DFT results

Crystal; Symmetry; System; Theory; Remark; Result; expt.
ordered TiGe0.5Si1.5(001) slab; P2/c; 4.3 Å thin film; r2SCAN; -; density of states within about 0.2 eV of the Fermi level 0.666 states/eV per atom; -
strontium niobium oxide SrNbO3; C2/m; phosphorus on the oxygen site (P(O)) (4-fold site), 1 of 18 replaced; rev-vdW-DF2; doubtful: it includes the strain energy of another functional's geometry; substitution energy 5.7 eV; -
ordered Hg0.5Zn0.5S; P3m1; neutral mercury vacancy defect (Vac(Hg)), 36-atom supercell; PBEsol; -; "mean outward shift of the defect site's first shell of neighbours -0.248 Å; largest shift of a host atom 0.331 Å"; -
hafnium zirconium titanium oxide HfZr2TiO8; I-4; neutral copper interstitial defect (Cu(i)), 24-atom supercell; PBEsol; doubtful; "net spin moment of the cell 0.004 μB; largest spin moment on one atom 0.002 μB"; -
D03 Mg3La; -; -; PET-OMAD-S (machine-learned potential); -; formation energy -0.1 eV/atom; formation enthalpy = -12.9 kcal/mol (298 K)
C49 TiSi2; Cmcm; (001) surface, 3.5 Å film; LDA; -; density of states within about 0.2 eV of the Fermi level 0.722 states/eV per atom; -
NiPS3 (nickel phosphorus trisulfide); C2/m; neutral nickel vacancy defect (Vac(Ni)), 30-atom supercell; r2SCAN+rVV10; -; "net spin moment of the cell 0.000 μB; largest spin moment on one atom 1.411 μB"; -
yttrium scandium gallium nitride Y2ScGaN4; R3m; (11-20) surface plane, 4.9 Å thin film; HSE06; -; computed smallest direct gap 1.651 eV; -
Nb4Te3SSe4; -; atomically thin sheet; SevenNet-l3i5 (machine-learned potential); -; formation energy -0.7 eV/atom; -
ordered Ga0.5Al0.5As; R3m; tin on the gallium site (Sn(Ga)) (site 2 of 2), with 25% tin; r2SCAN; -; "lattice constant a 4.032 Å; lattice constant c 40.70 Å; mean distance from the doped site to its 4 nearest neighbours 2.740 Å; change in volume per atom 4.700 %"; -
KHg2 intermetallic; Imma; neutral mercury vacancy defect (Vac(Hg)), K-rich environment, 24 atoms per supercell; PET-OMat-S (machine-learned potential); -; formation energy 0.0 eV; -
ordered W0.5Mo0.5Se2; P-6m2; neutral selenium vacancy defect (Vac(Se)) (next to 3 Mo), relative to the pure elements, supercell of 24 atoms; PBEsol; doubtful: it includes the strain energy of another functional's geometry; formation energy 3.0 eV; -
Si3C; Pmn21; -; PBEsol; -; "lattice constant a 3.362 Å; lattice constant b 5.768 Å; lattice constant c 6.040 Å"; -
As4Se5S; -; sheet; HSE06; doubtful: it includes the strain energy of another functional's geometry; energy of mixing from As2S3 and As2Se3 as such sheets 4.514 meV/atom; -
scandium gallium oxide ScGaO3; R3c; cadmium on the gallium site (Cd(Ga)), 1 of 8 replaced; LDA; -; "computed widest gap near the Fermi level 2.982 eV; computed gap between filled and empty levels 0.000 eV"; -
TiWTe3S; -; atomically thin sheet; WC; doubtful; work function 4.9 eV; -
TaMoCo6 intermetallic; P4/mmm; tungsten on the tantalum site (W(Ta)), 1 of 4 replaced; PBEsol; -; density of states within about 0.4 eV of the Fermi level 0.908 states/eV per atom; -
vanadium aluminum antimonide V6AlSb; Pm-3; -; PBEsol; -; density of states within about 0.4 eV of the Fermi level 1.208 states/eV per atom; -
InN; F-43m; -; PBE; -; "lattice constant a 5.052 Å; density 6.637 g/cm³; mean distance to the nearest neighbour 2.187 Å; shortest distance between two atoms 2.187 Å"; a = 4.98 Å (cubic, 300 K), density = 6.97 g/cm³ (cubic, X-ray)
WC-type niobium nitride(11-20) slab; P-6m2; 4.4 Å thin film; PBEsol; -; density of states within about 0.2 eV of the Fermi level 0.894 states/eV per atom; -
SnF2; P41212; -; LDA; -; computed band gap 3.2 eV; -
α-quartz germanium dioxide(0001) slab; -; 9.5 Å thin film; PBE+D3(BJ); -; computed smallest direct gap 3.461 eV; bulk GeO2 (hexagonal, quartz type, P3121): band gap = 6.6 eV
ordered AlAs0.5P0.5; P4/mmm; -; GFN1-xTB (tight binding); -; volume 17 Å³/atom; -
MgYLu; C2; -; PBEsol; -; "mean distance from Y to its 12 nearest neighbours 3.380 Å; mean distance from Lu to its 12 nearest neighbours 3.379 Å"; -
MgGeP2 (magnesium germanium phosphide); Pna21; (010) surface plane, 16.3 Å thin film; PBE; -; ionization potential 5.4 eV; -
GaAs; P3m1; -; PBE0@PBE; -; "computed widest gap near the Fermi level 1.850 eV; computed gap between filled and empty levels 1.850 eV"; GaAs (cubic, F-43m): band gap = 1.4 eV (298 K)
PtNiGeSi(100) slab; Pmn21; 5.4 Å thin film; WC; -; density of states within about 0.2 eV of the Fermi level 0.570 states/eV per atom; -
ordered Ge0.5Si0.5O2(010) slab; Cmmm; 12.4 Å thin film; r2SCAN; -; ionization potential 8.2 eV; -
ZrTiO4; Pmma; (100) surface, 5.8 Å film; HSE06; -; ionization potential 7.4 eV; -
NaYPd10 intermetallic; P6/mmm; neutral palladium vacancy defect (Vac(Pd)) (8-fold site), 36-atom supercell; PBEsol; -; density of states within about 0.4 eV of the Fermi level 0.849 states/eV per atom; -
tungsten molybdenum sulfide WMo2S6; Cm; atomically thin sheet, 1-layer slab; LDA; doubtful: it includes the strain energy of another functional's geometry; formation energy -1.0 eV/atom; -
α-sodium disulfide(10-10) slab; -; 17.5 Å thin film; PBEsol; -; electron affinity 3.5 eV; -